First-principles data

| Crystal | Symmetry | Case | Theory | Remark | Result |
|---|---|---|---|---|---|
| monoclinic hafnium oxide | P21/c | titanium-on-hafnium substitution, charge -2, spin 1, about C1 symmetry, nucleus: Hf with 7 O at 1.97 to 2.29 Å, 3.92 Å from the atom with the most spin | PBEsol on HSE06 geometries | - | N↑ − N↓ in the atom's Voronoi cell 0.014 electrons |
| silicon (Si) | - | defect pair of a substitutional tin impurity and a nitrogen interstitial defect, charge 0, spin 1/2, about Cs symmetry, nucleus: Si with 4 Si at 2.29 to 2.36 Å, 2.29 Å from the atom with the most spin, mean of 2 alike | PBEsol on HSE06 geometries | sensitive to the k-mesh | N↑ − N↓ in the atom's Voronoi cell 0.025 electrons |
| 4H-SiC | P63mc | Mg on Si's site next to a vacancy of C, 4H polytype, charge +1, spin 1/2, on the hexagonal site of Si and the quasi-cubic site of C, about C1 symmetry, nucleus: Si with 4 C at 1.86 to 1.89 Å, 1.86 Å from the atom with the most spin | PBEsol on HSE06 geometries | - | N↑ − N↓ in the atom's Voronoi cell 0.005 electrons |
| beta-silicon nitride | - | arsenic-on-silicon substitution, charge 0, spin 1/2, about Cs symmetry, nucleus: Si with 4 N at 1.72 to 1.74 Å, 5.87 Å from the atom with the most spin, mean of 2 alike | HSE06 | this charge is never the stable one | N↑ − N↓ in the atom's Voronoi cell 0.004 electrons; local s-channel spin population (PAW-sphere projection) 0.001 electrons; PAW-sphere p spin population of the atom 0.002 electrons |